Simulation summary

Calculations on cyclo[CH2CHCHCHCHCH] adsorbed on Rh(211) with rev-vdW-DF2 yield a closest C(ads)–Rh(surf) contact of 2.14 Å and a maximum C–C bond distance in the adsorbate of 1.52 Å.